Computed values

hexagonal W$_{3}$Cr$_{3}$B$_{2}$C (#189) by DFT-PBE => net magnetic moment μ 0.0 μ_B/atom
Cs2CuAuS2 (C2/m) by DFT-r2SCAN => net magnetic moment μ 0.0 μ_B/atom
orthorhombic Th$_{2}$OsSi$_{3}$ (#44) by DFT-r2SCAN => net magnetic moment μ 0.0 μ_B/atom
rhombohedral LiCuMn$_{2}$O$_{6}$ (#146) by DFT-r2SCAN => net magnetic moment μ 0.4 μ_B/atom
rhombohedral Na$_{3}$Sb$_{5}$O$_{13}$ (#160) by DFT-r2SCAN => net magnetic moment μ 0.0 μ_B/atom
B2 RhSi by DFT-r2SCAN => net magnetic moment μ 0.0 μ_B/atom
Ag2Cl6U (P-3) by r²SCAN+rVV10 (remark: the magnetic order is undecided) => net magnetic moment μ 0.2 μ_B/atom
triclinic VIBr$_{2}$ (#2) by r²SCAN+U (remark: the magnetic order is undecided) => net magnetic moment μ 0.5 μ_B/atom